At the rev-vdW-DF2 level, Ru in place of one Ti atom 4.2 Å below the TiN(100) surface shows a h_Ru above the clean-surface top atomic plane of -4.34 Å, an off-centre displacement of the ruthenium atom of 0.09 Å, a shortest Ru–N distance of 2.09 Å, a shortest Ru–Ti distance of 2.95 Å, a partial charge on Ru from Bader analysis of 0.89 e and a maximum displacement of the host atoms of 0.08 Å.